| Compound | Symmetry | System | Functional | Result |
|---|---|---|---|---|
| Ga3VO7 | R3m | (13-41) face | r²SCAN | surface energy 1.04 J/m² |
| Pb2Ti3O8 | C2/m | - | HSE06+D3 | computed least direct gap 3.03 eV; computed band gap with spin-orbit coupling 2.73 eV; density 6.55 g/cm³; energy above competing phases 38 meV/atom |